Calculated properties

atomic N on the Al/Ir-terminated IrAl(110) surface, 2.0 N atoms/nm², most stable site; rev-vdW-DF2; height of N above the clean surface's top atoms 0.69 Å; distance from N to the nearest Al 1.84 Å; distance from N to the nearest Ir 2.26 Å; Bader charge of N -1.60 e
Ga-site Sn with added H close to the a-Al₂O₃/a-InGaZnO₄ interface, 0.6 Å into the amorphous InGaZnO4 from interface 1; r2SCAN (remark: one site in one model; includes a wider rearrangement of the stack; not checked against measurements); binding energy (positive if bound) relative to interstitial H 4.7 Å into the amorphous InGaZnO4 (Fermi level at the VBM of amorphous InGaZnO4) -0.23 eV; binding energy (positive if bound) relative to interstitial H 4.7 Å into the amorphous InGaZnO4 (Fermi level at mid-gap of amorphous InGaZnO4) -0.23 eV; binding energy (positive if bound) relative to interstitial H 4.7 Å into the amorphous InGaZnO4 (Fermi level at the CBM of amorphous InGaZnO4) -0.23 eV
wurtzite GaN co-doped with Mg (25% of cation sites) and Hf (25% of cation sites), stress-free, one quasi-random Ga24Mg12Hf12N48 cell; LDA (remark: not checked against measurements); longitudinal sound speed along c at open circuit 5.77 km/s
clean InN(10-10), reaction Mg (adatom) + In (top layer) → Mg (top layer) + In (adatom) (an adatom's exchange into the top layer), 1.61 nm² cell; rev-vdW-DF2//r2SCAN+rVV10 (remark: not checked against measurements); reaction energy -0.88 eV; reaction energy (to the product, at the best site found) -1.18 eV